Computed values

When an YPt2GaSi(100) slab (P4/nmm) (6.2 Å thin film) is calculated with PBEsol, the near-Fermi-level density of states (DOS, window half-width ≈ 0.2 eV) is 0.668 states/eV per atom.